Calculated properties

At the DFT (LDA) level, a (111) superlattice of perovskite BaTiO3 and BaZrO3 (1 and 1 cation planes in turn, stress-free, space group Fm-3m, pseudocubic axes a ≤ b ≤ c) (remark: the same calculation in PBEsol on the r2SCAN+rVV10 structure missed its lab check) shows an electronic dielectric constant along a of 5.66, an electronic dielectric constant ε∞ along b of 5.66 and a clamped-ion dielectric constant in the c direction of 5.66.